formula & space group & method & energy of mixing ΔE_mix (reference states: SiO2 and GeO2, both in space group P41212) [meV atom⁻¹] \\
\hline
Si3GeO8 & C2 & PET-OMat-S (machine-learned potential) & 7.297 \\